Within r²SCAN, a near-interface Ga vacancy with added H in an amorphous SiO2/amorphous InGaZnO4 stack (2.6 Å from interface 1 on the amorphous InGaZnO4 side) (remark: one site in one model; includes a wider rearrangement of the stack; not checked against measurements) is found to have an E_b (positive if bound) vs. interstitial H 6.0 Å into amorphous InGaZnO4, E_F at mid-gap of amorphous InGaZnO4 of 0.88 eV and an E_B, positive when bound, relative to interstitial H 6.0 Å deep in amorphous InGaZnO4, E_F = E_CBM of amorphous InGaZnO4 of 0.88 eV.